[r2SCAN on r2SCAN+rVV10 geometries] amorphous HfO2 with 6.7 OH per nm², surface Hf atom (bonded to 6 O, and to O of the adsorbate; 3.0 Å below the adsorbate-free surface's top heavy atom) beside intact adsorbed H2O, coverage 0.84 per nm² (remark: one small patch, and a learned potential made the glass): Bader charge of Hf (ground state) = 2.66 e, Bader charge of Hf (with the core hole, counting its charge) = 2.81 e